PBE0-D3(BJ) on r2SCAN+rVV10 geometries predicts that one Ne atom in amorphous SiO2 network (at the migration bottleneck of one glass model, inside a ring with 6 Si and 6 O members, centred 2.3 Å from the nearest atom before gas insertion, tightest contact 2.51 Å from guest Ne to host O) (remark: not checked against measurements; a learned potential made the glass) has an overall permeation barrier along the optimal minimum-energy path (MEP) through the glass, referenced to the isolated gas species of 0.41 eV and a diffusion energy barrier ΔE_diff (top of the easiest pathway through the glass, with the lowest-energy site as zero) of 0.51 eV.